Calculated properties

crystal; space group; functional; result
orthorhombic SrPd6In6; Immm, no. 71; r2SCAN; "ε_2^inter(0.5 eV) 102; ε_2^inter(0.75 eV) 46; ε_2^inter(1 eV) 33; ε_2^inter(1.25 eV) 25; ε_2^inter(1.5 eV) 19; ε_2^inter(2 eV) 17"
tetragonal Ba2Pt4Ga3Sn; P-4m2, no. 115; r2SCAN; "ε_2^inter(0.5 eV) 72; ε_2^inter(0.75 eV) 40; ε_2^inter(1 eV) 37; ε_2^inter(1.25 eV) 27; ε_2^inter(1.5 eV) 22; ε_2^inter(2 eV) 15"
orthorhombic Ca3Ni4Si4; Immm, no. 71; r2SCAN; "ε_2^inter(0.5 eV) 82; ε_2^inter(0.75 eV) 40; ε_2^inter(1 eV) 30; ε_2^inter(1.25 eV) 25; ε_2^inter(1.5 eV) 15; ε_2^inter(2 eV) 11"
hexagonal NbV2B6; P6/mmm, no. 191; r2SCAN; "ε_2^inter(0.5 eV) 59; ε_2^inter(0.75 eV) 56; ε_2^inter(1 eV) 45; ε_2^inter(1.25 eV) 30; ε_2^inter(1.5 eV) 22; ε_2^inter(2 eV) 17"
Sr2BiPoO6; P21/c; r2SCAN; "ε_2^inter(0.5 eV) 0.12; ε_2^inter(0.75 eV) 0.24; ε_2^inter(1 eV) 0.18; ε_2^inter(1.25 eV) 0.17; ε_2^inter(1.5 eV) 0.16; ε_2^inter(2 eV) 0.13"
tetragonal Ir2HfGa; P4/mmm, no. 123; r2SCAN; "ε_2^inter(0.5 eV) 10; ε_2^inter(0.75 eV) 9.5; ε_2^inter(1 eV) 10; ε_2^inter(1.25 eV) 13; ε_2^inter(1.5 eV) 21; ε_2^inter(2 eV) 13"
tetragonal Zr4Ag3; I4/mmm, no. 139; r2SCAN; "ε_2^inter(0.5 eV) 64; ε_2^inter(0.75 eV) 30; ε_2^inter(1 eV) 26; ε_2^inter(1.25 eV) 27; ε_2^inter(1.5 eV) 32; ε_2^inter(2 eV) 24"
Sc2HfIr5B2; P4/mbm; r2SCAN; "ε_2^inter(3 eV) 19; ε_2^inter(5 eV) 13"
tetragonal SrPd8Cu4; I4/mmm, no. 139; r2SCAN; "ε_2^inter(3 eV) 13; ε_2^inter(5 eV) 5.4"
tetragonal BaIr2GaSi; P4/nmm, no. 129; r2SCAN; "ε_2^inter(0.5 eV) 43; ε_2^inter(0.75 eV) 46; ε_2^inter(1 eV) 27; ε_2^inter(1.25 eV) 21; ε_2^inter(1.5 eV) 22; ε_2^inter(2 eV) 17"
purple plague (AuAl2); -; r2SCAN; "ε_2^inter(3 eV) 16; ε_2^inter(5 eV) 6.8"
tetragonal LaNiSb2; P4/nmm, no. 129; r2SCAN; "ε_2^inter(3 eV) 10; ε_2^inter(5 eV) 9.9"
tetragonal PtCu2Au; P4/mmm, no. 123; r2SCAN; "ε_2^inter(3 eV) 9.9; ε_2^inter(5 eV) 5.5"
TiCu5; Cmmm; r2SCAN; "ε_2^inter(0.5 eV) 67; ε_2^inter(0.75 eV) 39; ε_2^inter(1 eV) 27; ε_2^inter(1.25 eV) 20; ε_2^inter(1.5 eV) 16; ε_2^inter(2 eV) 21"
monoclinic La3Ir2Al4; C2/m, no. 12; r2SCAN; "ε_2^inter(3 eV) 12; ε_2^inter(5 eV) 7.3"
orthorhombic BaInSn; Imm2, no. 44; r2SCAN; "ε_2^inter(3 eV) 15; ε_2^inter(5 eV) 5.4"